Within DFT-HSE06, Pa₂AlMnO₈ (C2/m) is found to have a calculated lowest direct bandgap of 3.47 eV and a calculated electronic band gap Eg with SOC included of 3.28 eV.
Within DFT-HSE06, PaCrAsO₆ (P3̄1c) is found to have a largest sphere-integrated Cr moment magnitude of 2.34 μ_B and a largest sphere-integrated As moment magnitude of 0.17 μ_B.